Computed values

Formula	System	Functional	Remark	Result
cubic Y₂O₃	Zn atom occupying an Y lattice site (Zn_Y), Y site with 6 O ligands, mean bond length 2.28 Å, net spin moment 1 μB when the charge is 0 and 0 μB when it is -1	r2SCAN + one-dimensional multiphonon theory with HSE06 coupling	the same atoms are lower as another defect; the host also self-traps holes; from an extrapolated curve; near or past the s-wave limit, so it only shows fast capture; such values missed their lab check badly, and real capture can be far faster	direct multiphonon capture cross-section at 300 K (hole capture at charge -1) 1.2e-14 cm²
In-Ga-Zn oxide (amorphous, 2:3:1 metal atomic ratio)	Ga atom (bonded to 5 O; 3.89 Å from the defect) at interstitial H (charge +1; as a hydroxyl; nearest metals Ga at 2.4 Å, Ga at 2.6 Å, In at 2.7 Å, Ga at 2.8 Å and Ga at 3.0 Å)	LAK on r2SCAN geometries	such values missed their lab check; a learned potential made the glass	quadrupole coupling C_Q of ⁷¹Ga 11.5 MHz
reactant complex of the gas-phase oxidative addition Ir(Me-amd)(CO)2 + CH3CH2I → Ir(Me-amd)(C2H5)I(CO)2	singlet; Me-amd: N,N'-dimethylacetamidinate	ωB97M-V//ωB97X-D3(BJ)	not checked against measurements	enthalpy at 298 K relative to the separated reactants -28.3 kJ/mol
pristine (0001) facet of hexagonal-phase La₂O₃	O atom (bonded to H and C, and to La of the surface) of intact adsorbed acetic acid, coverage 0.83 × 10¹⁴ cm⁻²	r2SCAN ΔSCF on r2SCAN+rVV10 geometries	not checked against measurements; at best metastable, as a reacted form is lower; a little less sure, as it converged slowly	core-level O 1s binding-energy shift (relative to O bonded to H and C in gaseous AcOH) -3.19 eV; final-state (screening) part of the O 1s shift (relative to O bonded to H and C in gaseous AcOH) -1.90 eV
cleavage of SiH₂Cl₂* into SiH₂Cl* + Cl* on a δ-Ni₂Si(100) slab (cell axes b < a < c) terminated by Ni and pre-covered by 13.4 Si per nm²	supercell area of 1.05 nm²	harmonic transition-state theory on RPBE//rev-vdW-DF2	the surface itself rearranges; the reactant is unbound in this method, so this means little	log10 of the forward rate constant in s⁻¹ (200 °C) 7.5; log10 of the forward rate constant in s⁻¹ (300 °C) 8.3; log10 of the forward rate constant in s⁻¹ (400 °C) 8.8
Si(111), with one H on each top Si atom, then modified (added HCl: 3.5 per nm²)	recoil ejection of SiH3 from the surface, kick along the outward normal to the group SiH3 as a whole, which has 1 Si-Si bond to the surface and whose Si lies 0.89 Å below the highest atom, 1.15 nm² cell at 0 K, one trajectory after a recoil of 3.985 eV	r2SCAN molecular dynamics	-	kinetic energy of the SiH3 along the normal (at 10.48 fs) 3.30 eV; kinetic energy of the SiH3 along the normal (at 23.16 fs) 2.20 eV; kinetic energy of the SiH3 along the normal (at 38.56 fs) 1.28 eV; kinetic energy of the SiH3 along the normal (at 60.56 fs) 0.58 eV; kinetic energy of the SiH3 along the normal (at 91.36 fs) 0.26 eV
parallel-stacked heterobilayer of PtS₂ on GaS sliding from the AbbA BcA to the AbbA CaB configuration	sites labeled bottom to top, uppercase for anions and lowercase for cations, strained to the same lattice parameter	rev-vdW-DF2	not checked against measurements; this method probably binds layers somewhat too strongly	interlayer binding energy (in AbbA BcA stacking) 17.73 meV/Å²; sliding barrier (out of AbbA BcA stacking) 19.35 meV per unit cell; sliding barrier per area (out of AbbA BcA stacking) 1.750 meV/Å²; sliding barrier (out of AbbA CaB stacking) 15.74 meV per unit cell
amorphous Ga2O3	Ga atom (bonded to 5 O; to 4 O without the defect; 3.98 Å from the defect) at interstitial H (charge -1; as H on metal; nearest metals Ga at 1.6 Å, Ga at 1.8 Å, Ga at 2.8 Å, Ga at 2.8 Å and Ga at 3.0 Å)	HSE06 on r2SCAN geometries	such values missed their lab check; a learned potential made the glass; usually not the lowest form at this charge; includes a lasting rearrangement of the glass	quadrupole coupling C_Q of ⁷¹Ga -16.3 MHz